DFT results

[r²SCAN] hexagonal ThIr3B2 in P6/mmm, no. 191: hyperbolic bandwidth = 0.36 eV, chroma √(a*² + b*²) = 7, L* = 79, colour coordinate a* = -1, CIELAB yellow-blue coordinate b* = 7, smallest principal plasma frequency ħω_p = 2.95 eV
[r²SCAN] orthorhombic LiMoSbO6 in Pbcn, no. 60: crystallographic density Dx = 5.26 g/cm³, ΔE vs. competing phases = 101 meV atom⁻¹, cohesive energy = 4.86 eV/atom
[r²SCAN] tetragonal LaAl4 in I4/mmm, no. 139: ΔEf = -0.4 eV/atom [experiment: LaAl4 (β'): formation enthalpy = -176 kJ/mol]
[r²SCAN+rVV10] RbCd2SbBr2 in P-4m2: crystallographic density Dx = 4.62 g/cm³, ΔE vs. competing phases = 101 meV atom⁻¹, cohesive energy = 2.41 eV/atom
[r²SCAN] CsPtP in P-6m2: V/N = 27 Å³/atom
[r²SCAN] trigonal Ta2Re in P-3m1, no. 164: total magnetic moment per atom = 0.0 μ_B/atom
[r²SCAN, of the electrons alone, at long wavelengths] La2Ti2O7 in P21: refraction index = 2.274, n_max − n_min = 0.111
[r²SCAN+rVV10] KGeI3 in Pna21: crystallographic density Dx = 4.22 g/cm³, ΔE vs. competing phases = 9 meV atom⁻¹, cohesive energy = 2.73 eV/atom
[r²SCAN+rVV10] hexagonal YGe2Br6F in P-6m2, no. 187: theoretical band gap = 0.4 eV
[HSE] CsNbMoO6 in Ima2: ΔEf = -2.3 eV/atom
[r²SCAN] trigonal CsYHg2Cd2 in P-3m1, no. 164: V/N = 32 Å³/atom
[AMSET (r²SCAN's bands fitted to HSE06's, with spin-orbit coupling)] rhombohedral Bi2MgI2 in R-3m, no. 166, temperature: 300, bands: hse06, carriers: holes, doping: 19: polar optical phonon scattering rate of holes in the pure crystal at 300 K = 35.8 per ps, Seebeck coefficient calculated with AMSET at 300 K and a hole concentration of 10¹⁹ cm⁻³ = 252 uV/K